Simulation summary

Within r2SCAN meta-GGA, the (101) face of tetragonal In<sub>5</sub>Ru<sub>4</sub>La<sub>9</sub> [I4/mmm] (top layer La, then In and Ru) is found to have a work function Φ of 2.50 eV.

Within HSE06 hybrid DFT, a random alloy of CuGaS0.5Se1.5 [I-42d] is found to have a calculated band gap with SOC of 1.50 eV and a calculated E<sub>g</sub> bowing factor of 0.15 eV. In the lab, undoped CuGaS0.5Se1.5 (alloy, I-42d) shows an optical gap of 1.67 eV (absorption).

Ru on the C site in 4H-SiC (2a site at (0, 0, 0.19)) was studied in HSE06 hybrid DFT, where its zero-phonon energy for electron capture at a centre of charge +1 equals 2.14 eV, its relaxation energy E<sub>rel</sub> (electron capture, initial charge +1) equals 0.74 eV, its avg. phonon energy (e⁻ capture at q = +1) equals 54 meV, its classical energy barrier to non-radiative electron capture by the defect in charge state +1 equals 0.66 eV, its E<sub>em</sub> (radiative e⁻ capture, initial charge +1) equals 1.40 eV and its PL FWHM (300 K, electron capture, initial charge +1) equals 0.53 eV.

The (10-10) face of hexagonal AuYGe [P6<sub>3</sub>mc] (top layer AuGe, then 2 Y) was studied in r2SCAN meta-GGA, where its surface energy γ equals 1.50 J m-2.